Calculated properties

We ran PET-OMat-S (machine-learned potential) on Mg2In3As3 in P4mm (remark: doubtful: it relaxed to a cell whose proportions differ from the given one's by over 8%; without LO-TO splitting) and found that its highest Γ-point phonon frequency is 189 cm-1.